Task: estimate the PW91 result for GeCSi2O8 in C2, no. 5.
Answer: volume 11.8 Å³ per atom

Q: What does PBEsol give for HfSrO3 in Imma, no. 74?
A: The volume is 13.4 Å³ per atom.